DFT results

Within DFT-r2SCAN, DyCo6Ge6 (P6/mmm) is found to have a formation energy of -0.20 eV/atom.
Within r2SCAN+rVV10, RbTlCdO2 (C2/m) is found to have a formation energy of -1.08 eV/atom.
Within DFT-r2SCAN, Mo5Sb4 (I4/m) is found to have a formation energy of 0.06 eV/atom.
CePd2Ga (Pnma) was studied in DFT-r2SCAN, where its formation energy equals -0.86 eV/atom.
Within DFT-r2SCAN, LaNiRhGaSn (P4/nmm) is found to have a formation energy of -0.69 eV/atom.
Within DFT-r2SCAN, Ti6VIr5 (Cmmm) is found to have a formation energy of -0.86 eV/atom.
In3NpCl7 (Cm) was studied in r2SCAN+U, where its formation energy equals -1.48 eV/atom.
Within r2SCAN+rVV10, Na2Bi2US6 (C2/m) is found to have a formation energy of -1.12 eV/atom.
Within DFT-r2SCAN, Ti10CrBi4Sb (I422) is found to have a formation energy of -0.25 eV/atom.
Within r2SCAN+rVV10, Cs4CuP2Cl12 (C2/m) is found to have a formation energy of -1.51 eV/atom.
NiCuAl (Cmcm) was studied in DFT-r2SCAN, where its formation energy equals -0.41 eV/atom.
RbSrTiCl6 (Cc) was studied in r2SCAN+U+rVV10, where its formation energy equals -2.29 eV/atom.
Within DFT-r2SCAN, Ti5AuZn4 (Pmmm) is found to have a formation energy of -0.29 eV/atom.
Within DFT-r2SCAN, Sc3IrAu2 (P4/mmm) is found to have a formation energy of -0.93 eV/atom.
AmZrO3 (Pnma) was studied in DFT-r2SCAN, where its formation energy equals -3.44 eV/atom.
LuY5S6 (C2/m) was studied in DFT-r2SCAN, where its formation energy equals -2.23 eV/atom.